{"formula": "amorphous ternary oxide containing indium and zinc in a mole ratio of 5 to 1", "case": "In atom (bonded to 5 O; 3.12 Å from the defect) at interstitial H (charge -1; as H on metal; nearest metals In at 2.0 Å, In at 2.0 Å, In at 2.7 Å, In at 3.1 Å and In at 3.2 Å)", "xc": "HSE06 on r²SCAN geometries", "remark": "such values missed their lab check, which had only other elements; a learned potential made the glass; usually not the lowest form at this charge; includes a lasting rearrangement of the glass", "quadrupole coupling C_Q of ¹¹⁵In [MHz]": 179}